Simulation summary

Within HSE06 ΔSCF on r2SCAN+rVV10 geometries, a surface Zn atom (bonded to 2 S, and to 2 Cl of the adsorbate; 0.3 Å below the adsorbate-free surface's top heavy atom) beside reacted SiCl4 (split into Cl3Si (on S and Zn) and Cl (on Zn)) on bare zinc-blende ZnS(110) (adsorbed at a surface density of 0.82 × 10¹⁴ per cm²) (remark: its lab check passed, but had no case like this; its calibration, in a metal, may not carry over; other products may be lower) is found to have a Zn 2p3/2 core ionization energy (relative to the vacuum level of the surface with no adsorbate, calibrated using one experimental peak) of 1027.87 eV.